DFT results

perovskite CdCsF3, +1% equibiaxial strain in (111) | r²SCAN | calculated band gap: 4.1 eV
Na2H8AsPO10 in Pm, No. 6 | r²SCAN | calculated band gap: 5.0 eV
ScInO3 in P3m1, No. 156, at the lattice parameters of LuScO3 | HSE | calculated band gap: 3.5 eV
TiZrPb2O6 in I4mm, No. 107 | r²SCAN+rVV10 (remark: doubtful: it relaxed to a cell whose proportions differ from the given one's by over 8%) | calculated band gap: 2.6 eV
SbAlPAs in R3m, No. 160 | PBE+D3(BJ) | calculated band gap: 0.0 eV
ZnSiO3 in Cm, No. 8, +2% equibiaxial strain in (001) | HSE06@PBE | calculated band gap: 2.9 eV
Al4PbCaTe8 in P422, No. 89 | HSE06@PBE | calculated band gap: 2.0 eV
1T-SnSe2, uniaxially strained by -1.5% along [0001] | LDA (VWN) (remark: doubtful: the gap is so narrow that the bands may be crossed or inverted) | calculated band gap: 0.1 eV [measured: SnSe2 (P-3m1): band gap = 1.03 eV (n-type)]
Cu3AuOS in R3m, No. 160, at the lattice parameters of AgCu3OS | HSE | calculated band gap: 1.1 eV
AgCu3I4 in P-43m, No. 215 | LDA | calculated band gap: 1.4 eV
ordered Cd0.5Zn0.5Te in P-4m2, No. 115, -1.2% equibiaxial strain in (110) | PBE0@PBE | calculated band gap: 2.4 eV
ordered Hf0.5Zr0.5O2 in P4/mmm, No. 123 | GW (G₀W₀@PBE) | calculated band gap: 4.9 eV